Calculated properties

Formula, Symmetry, Case, Method, Remark, Theoretical E_gap (HOMO-LUMO) [eV], Total spin magnetic moment of the cell [Bohr magnetons], Maximum local spin moment [Bohr magnetons]
RuScSr2O6, R-3, "neutral lithium in an interstitial position, 30-atom simulation cell", hybrid DFT (HSE06), not the ground state, 0.000, 8, 1.750